At the r2SCAN+D3(BJ)-ATM level, SnHfSiGeO7 (P1, No. 1) shows a formation energy of -2.56 eV per atom.
According to OFR2, YScV2O8 (yttrium scandium vanadium oxide) (I-4, No. 82) has a formation energy of -3.06 eV per atom.
At the LDA level, Ca3MgO4 (calcium magnesium oxide) (Cmmm, No. 65) (remark: doubtful: it includes the strain energy of another functional's geometry) shows a formation energy of -3.26 eV per atom.
According to r2SCAN, La2MnCoSi6 (lanthanum manganese cobalt silicide) (Amm2, No. 38) has a formation energy of -0.50 eV per atom.